Q: What does PBEsol give for intermetallic Li2MgIr (No. 215)?
A: The N(E) within ~0.4 eV of E_F is 0.332 states/eV per atom.

Task: estimate the PBEsol result for N substituting for S (site 4 of 5) in Sn2Mo2S7Te (Cm) (1 in 28).
Answer: N(E) within ~0.4 eV of E_F 0.400 states/eV per atom

Task: estimate the r2SCAN result for a Pb_{In} center in intermetallic Au5In (No. 155) (1/4 substitution) (remark: doubtful).
Answer: N(E) within ~0.4 eV of E_F 0.322 states/eV per atom

Q: What does PBEsol give for a neutral Sb_{Cd} center in cadmium antimonide (CdSb2) (No. 98) (calculated in a cell of 24 atoms)?
A: The N(E) within ~0.4 eV of E_F is 0.302 states/eV per atom.

Q: What does HSE06 give for a neutral In interstitial in Mg12PtIn3 (P4/mmm) (32-atom cell)?
A: The N(E) within ~0.4 eV of E_F is 0.344 states/eV per atom.

Task: estimate the PBEsol result for a neutral V_{W} center in intermetallic Ti3WAl2 (No. 123) (calculated in a cell of 24 atoms).
Answer: N(E) within ~0.4 eV of E_F 0.832 states/eV per atom

Task: estimate the r2SCAN result for cerium ruthenium phosphide (CeRu2P2) (No. 139).
Answer: N(E) within ~0.4 eV of E_F 0.927 states/eV per atom

Task: estimate the r²SCAN+rVV10 result for a neutral V_{Pt} center (site 1 of 5) in intermetallic Pt5Cu3 (No. 1) (calculated in a cell of 24 atoms).
Answer: N(E) within ~0.4 eV of E_F 0.856 states/eV per atom

Q: What does r2SCAN give for a neutral V_{Te} center (site 1 of 4) in HfSe2Te2Zr (No. 6) (calculated in a cell of 24 atoms)?
A: The N(E) within ~0.4 eV of E_F is 0.343 states/eV per atom.

Task: estimate the PBEsol result for a neutral V_{C} center (next to 6 Hf) in C2Hf3MoSi2 (No. 156) (calculated in a cell of 32 atoms).
Answer: N(E) within ~0.4 eV of E_F 0.373 states/eV per atom

Q: What does r2SCAN give for a neutral V_{Ti} center (next to 4 Al and 8 Ti) in intermetallic Ti4CuAl (No. 123) (calculated in a cell of 24 atoms)?
A: The N(E) within ~0.4 eV of E_F is 0.843 states/eV per atom.

Q: What does HISS give for intermetallic TiNb2Ga4 (No. 139)?
A: The N(E) within ~0.4 eV of E_F is 0.262 states/eV per atom.

Task: estimate the r2SCAN result for intermetallic Rh6PtGa (No. 12).
Answer: N(E) within ~0.4 eV of E_F 1.164 states/eV per atom

Task: estimate the optB88-vdW result for VCo3 (Pm-3m).
Answer: N(E) within ~0.4 eV of E_F 0.994 states/eV per atom

Task: estimate the HSE12s result for a Rh_{Co} center (next to 4 Co and 8 Fe) in intermetallic Fe4Co3Pd (No. 139) (1/12 substitution).
Answer: N(E) within ~0.4 eV of E_F 0.235 states/eV per atom, DOS spin polarization near E_F -6.92 %, total spin moment per cell 75.87 μ_B and largest single-site spin moment (m_max) 3.567 μ_B

Q: What does r2SCAN give for PdAu3Sn6 (P21/c)?
A: The N(E) within ~0.4 eV of E_F is 0.368 states/eV per atom.

Q: What does WC give for In2Ga6As6BiP (Pm)?
A: The N(E) within ~0.4 eV of E_F is 0.067 states/eV per atom.

Q: What does HSE06 give for a Sn_{Si} center in calcium zinc silicide (CaZnSi) (No. 194) (12.5% Sn doping)?
A: The N(E) within ~0.4 eV of E_F is 0.181 states/eV per atom.

Task: estimate the r²SCAN+SOC result for a neutral Rh vacancy (site 5 of 5) in WRh5 (Amm2) (36-atom cell).
Answer: N(E) within ~0.4 eV of E_F 1.034 states/eV per atom

Q: What does HSE03 give for a neutral V_{Al} center (9-fold site) in intermetallic Ti6Rh7Al16 (No. 225) (calculated in a cell of 29 atoms)?
A: The N(E) within ~0.4 eV of E_F is 0.469 states/eV per atom.

Task: estimate the GAM result for tantalum niobium vanadium carbide (Ta2Nb3VC3) (No. 156).
Answer: N(E) within ~0.4 eV of E_F 0.433 states/eV per atom

Q: What does optB88-vdW give for AgAu7Bi2In4Sb2 (No. 8)?
A: The N(E) within ~0.4 eV of E_F is 0.392 states/eV per atom.

Q: What does HSE06+D3(BJ) give for a Ta_{Hf} center (site 1 of 3) in hafnium vanadium sulfide (Hf3VS8) (No. 10) (1/6 substitution)?
A: The N(E) within ~0.4 eV of E_F is 0.176 states/eV per atom, the DOS spin polarization near E_F is 42.15 %, the total spin moment per cell is 2.431 μ_B and the largest single-site spin moment (m_max) is 1.325 μ_B.

Q: What does r²SCAN+SOC give for an Au_{Rh} center (site 1 of 2) in intermetallic NbRh (No. 51) (1/12 substitution)?
A: The N(E) within ~0.4 eV of E_F is 0.821 states/eV per atom.